Simulation summary

## CdCu4Zr [F-43m]
DFT-r2SCAN results
V/N: 14.3 A^3/atom

## Sn3Cu6AgNi2 [Imm2], at 20 GPa
SevenNet-0 (machine-learned potential) results
V/N: 13.0 A^3/atom